Simulation summary

Task: estimate the r²SCANh result for monoclinic Zn2Sn2SbAs3 in C2.
Answer: atomic volume 27 Å³ per atom